Task: estimate the optB88-vdW result for tetragonal Pb2HfNbO6 in P4/mmm, tetragonal (P4/mmm order with 33% unlike pairs).
Answer: DOS near EF (about ±0.4 eV) 0.341 states/eV per atom

Task: estimate the PBE result for rhombohedral FeNiO2 in R-3m, rhombohedral (remark: doubtful).
Answer: DOS near EF (about ±0.4 eV) 1.431 states/eV per atom and spin polarisation near the Fermi level -36.59 %

Q: What does PBE give for Ta5P6 in P63/mcm (+2% uniaxial strain along [11-20])?
A: The DOS near EF (about ±0.4 eV) is 0.421 states/eV per atom, the elastic strain energy is 3.717 meV atom⁻¹ and the σ_uniaxial (tensile > 0) is 3.676 GPa.

Q: What does LAK give for tetragonal divanadium hydride in I41/amd, tetragonal (-2% biaxial strain in the (001) plane)?
A: The DOS near EF (about ±0.4 eV) is 0.640 states/eV per atom.

Q: What does PBEsol give for orthorhombic Mn2CoNi in Pmmm, orthorhombic (-1.5% biaxial strain in the (001) plane, other dimensions held)?
A: The DOS near EF (about ±0.4 eV) is 1.252 states/eV per atom, the maximum atom-resolved spin moment is 1.989 Bohr magnetons and the direction-averaged in-plane stress σip (positive for tension) is -8.626 GPa.

Q: What does PBE+D3(BJ) give for W3NbS8 in P-6m2?
A: The DOS near EF (about ±0.4 eV) is 0.187 states/eV per atom.

Q: What does TPSS give for tetragonal RuNiAl2 in I4/mmm, tetragonal?
A: The DOS near EF (about ±0.4 eV) is 0.358 states/eV per atom and the energy relative to the ordered Cmmm structure is 25.65 meV atom⁻¹.

Q: What does WC give for HfTi4NbC6 in P3m1?
A: The DOS near EF (about ±0.4 eV) is 0.212 states/eV per atom.

Q: What does LDA give for tetragonal LuRe4Al8 in I4/mmm, tetragonal (at 4 GPa)?
A: The DOS near EF (about ±0.4 eV) is 0.367 states/eV per atom.

Task: estimate the r2SCAN result for orthorhombic TaW3S8 in Pmm2, orthorhombic (-3% biaxial strain in the (010) plane).
Answer: DOS near EF (about ±0.4 eV) 0.256 states/eV per atom

Q: What does rSCAN give for PbSi2C2Sn in P3m1 (-3.6% uniaxial strain along [0001], other dimensions held)?
A: The DOS near EF (about ±0.4 eV) is 0.235 states/eV per atom.

Task: estimate the SCAN result for monoclinic Sn3Si4C5Ge2 in Cm, monoclinic.
Answer: DOS near EF (about ±0.4 eV) 0.171 states/eV per atom

Task: estimate the PW91 result for orthorhombic Hf2RuTiO8 in C222, orthorhombic.
Answer: DOS near EF (about ±0.4 eV) 0.297 states/eV per atom, spin polarisation near the Fermi level -71.06 % and maximum atom-resolved spin moment 1.422 Bohr magnetons

Task: estimate the r2SCAN+rVV10 result for monoclinic Hf5ZrN6 in P2/m, monoclinic.
Answer: DOS near EF (about ±0.4 eV) 0.289 states/eV per atom

Task: estimate the LDA result for trigonal Si6CGe5 in P3m1, trigonal.
Answer: DOS near EF (about ±0.4 eV) 0.077 states/eV per atom

Task: estimate the PBE result for cubic Hf4Co7Ge6 in Im-3m, cubic (-0.75% biaxial strain in the (110) plane).
Answer: DOS near EF (about ±0.4 eV) 0.469 states/eV per atom and elastic strain energy 2.156 meV atom⁻¹